AgIn intermetallic in C2/m, #12 / r2SCAN / ε2^inter(3 eV): 8.1 / ε2^inter(5 eV): 2.4
Y₂AgGa₃ intermetallic in P6₃/mmc, #194 / r2SCAN / ε2^inter(0.5 eV): 56 / ε2^inter(0.75 eV): 25 / ε2^inter(1 eV): 34 / ε2^inter(1.25 eV): 34 / ε2^inter(1.5 eV): 32 / ε2^inter(2 eV): 17
LaCoRuGa₂ intermetallic in I4̄m2, #119 / r2SCAN / ε2^inter(3 eV): 11 / ε2^inter(5 eV): 7.8
La₄Pt₂Ag₅ intermetallic in P2/m, #10 / r2SCAN / ε2^inter(3 eV): 8.5 / ε2^inter(5 eV): 6.7
calcium nickel rhodium germanide Ca₂NiRhGe₄ in Amm2, #38 / r2SCAN / ε2^inter(3 eV): 12 / ε2^inter(5 eV): 8.8
Zr₂Ni₃Sn₂ intermetallic in R3m, #160 / r2SCAN / ε2^inter(3 eV): 16 / ε2^inter(5 eV): 11
SrZnAl3 in I4mm / r2SCAN / ε2^inter(0.5 eV): 27 / ε2^inter(0.75 eV): 39 / ε2^inter(1 eV): 23 / ε2^inter(1.25 eV): 19 / ε2^inter(1.5 eV): 21 / ε2^inter(2 eV): 29
PtRhTe6 in R-3 / r²SCAN+rVV10 / ε2^inter(3 eV): 17 / ε2^inter(5 eV): 4.8